Computed values

- Hf₂ZrSe₆ (P3̄1m): r2SCAN+D4 heat of formation -1.6 eV/atom
- KBiTeS (P21/c): r2SCAN+rVV10 heat of formation -0.8 eV/atom
- Mg₅TeSe₄ (R3m): HSE06+D3 heat of formation -1.4 eV/atom
- Zr₅Tc₄ (I4̄3m): DFT (r2SCAN) heat of formation -0.4 eV/atom
- Ba₂Sr₄Hf₃O₁₀S₂ (I4/mmm): DFT (r2SCAN) heat of formation -3.3 eV/atom
- In₄S₃ (Pnnm): r2SCAN+rVV10 heat of formation -0.6 eV/atom
- Li₂CaZrF₈ (P1̄): hybrid DFT (HSE06) heat of formation -3.6 eV/atom
- Cs₂Dy₂SeS₃ (R3̄m): r2SCAN+rVV10 heat of formation -2.1 eV/atom
- hydroxylherderite (CaBe(PO₄)(OH)): DFT (r2SCAN) heat of formation -2.7 eV/atom
- Li₂MgZn₅In₁₀Te₄Se₁₈ (C2): r2SCAN+rVV10 heat of formation -0.7 eV/atom
- MgSiO₃ (Pmma): DFT (r2SCAN) heat of formation -3.0 eV/atom; vs experimental value: MgSiO3 (orthoenstatite, Pbca): formation enthalpy = -1546.3 kJ/mol, or -3.2052 eV/atom (298 K, calorimetry)
- Hf₁₀Pt₃B₁₇ (Amm2): DFT (r2SCAN) heat of formation -1.1 eV/atom